First-principles data

We ran HSE on a vacancy of Sn in rutile SnO2 (space group P42/mnm) (charge -3, spin 1/2, about C1 symmetry, nucleus: Sn with 6 O at 1.93 to 2.12 Å, 2.1 Å from the atom with the most spin) (remark: the isotropic part lacks core polarization) and found that its isotropic ¹¹⁹Sn hyperfine coupling a is 155 MHz and its axial ¹¹⁹Sn hyperfine coupling b (A∥ = a + 2b) is 6.06 MHz.